Computed values

Calculations on LiMnAu2 in Fm-3m with WC yield a heat of formation of -0.22 eV atom⁻¹.
Calculations on LaTa<sub>2</sub>Ge<sub>2</sub> in I4/mmm with r²SCAN yield a heat of formation of -0.60 eV atom⁻¹.
Calculations on PbHg4S5 in I-4m2 with AM05 yield a heat of formation of -0.38 eV atom⁻¹.
With rVV10, we obtain for HgSnSeTe in Amm2 a heat of formation of -0.12 eV atom⁻¹.
With r²SCAN, we obtain for Mg<sub>2</sub>Sc<sub>2</sub>MnS<sub>6</sub> in C2/m a heat of formation of -1.80 eV atom⁻¹.
Calculations on MgCdZnTe<sub>3</sub> in P6<sub>3</sub>mc with HSE yield a heat of formation of -0.72 eV atom⁻¹.
Calculations on Pb2SnMg2Se5 in I4mm with TPSS (remark: doubtful: it includes the strain energy of another functional's geometry) yield a heat of formation of -0.81 eV atom⁻¹.
Calculations on La<sub>2</sub>Rh<sub>4</sub>FeAs<sub>3</sub> in P-4m2 with HSE yield a heat of formation of -1.09 eV atom⁻¹.
Calculations on YGa12 in Fm-3m with GGA-PBEsol yield a heat of formation of 0.08 eV atom⁻¹.
Calculations on KHfTe2 in R3m with GGA-PBEsol yield a heat of formation of -0.88 eV atom⁻¹.
With r²SCAN, we obtain for Pb<sub>6</sub>STe<sub>5</sub> in C2/m (remark: doubtful: it includes the strain energy of another functional's geometry) a heat of formation of -0.51 eV atom⁻¹.
Calculations on In<sub>2</sub>AlSe<sub>4</sub> in I-4 with r²SCAN yield a heat of formation of -0.71 eV atom⁻¹.